DFT results

| Crystal | System | Functional | Remark | O 1s binding energy (referenced to the vacuum level of the adsorbate-free surface, calibrated to one measured line) [eV] | O 1s relative binding energy (substrate line set to zero) [eV] |
|---|---|---|---|---|---|
| α-cristobalite SiO2(101) surface with 2.4 OSi(CH3)3 and 2.4 OH groups per nm² | surface O atom (bonded to H and Si, and to B of the adsorbate; 3.2 Å below the adsorbate-free surface's top heavy atom) beside intact adsorbed BF3, areal coverage of 0.61 per square nanometer | HSE06 ΔSCF on r²SCAN+rVV10 geometries | its lab check passed, but had no case like this; one of several forms of this termination | 539.63 | 2.40 |